First-principles data

RPBE//r²SCAN+rVV10 predicts that the reaction O-HfCl3* + iPrOH → O-HfCl2(OiPr)* + HCl (co-reactant's ligand exchange; following O-H* + HfCl4 → O-HfCl3* + HCl; the grafted Hf is bonded to one O and one OH of the surface) on hydroxylated α-cristobalite SiO2(101) with 4.9 single silanols per nm² (1.63 nm² simulation cell) (remark: r2SCAN+rVV10 missed its lab check on barriers) has a forward reaction barrier from the adsorbed state of 0.76 eV, an energy of the transition state above the separated reactants of 0.46 eV, a backward barrier from the adsorbed products of 0.16 eV and an overall energy barrier including desorption (largest rise from any state to a later one) of 0.76 eV.
HSE06-D3(BJ)//r²SCAN+rVV10 gives the reaction GeH4(g) + H* → GeH3* + H2(g) (exchange with a surface group; the molecule's Ge atom gives one of its own H atoms to the leaving group, and takes the surface's) at a surface Si atom on H/Si(001)-(2×1) with ε∥ = +1.5% (2.44 nm² simulation cell) (remark: not checked against measurements; a lower path may exist) a forward reaction barrier from the adsorbed state of 2.23 eV, an energy of the transition state above the separated reactants of 1.92 eV, a backward barrier from the adsorbed products of 2.38 eV and an overall energy barrier including desorption (largest rise from any state to a later one) of 2.23 eV.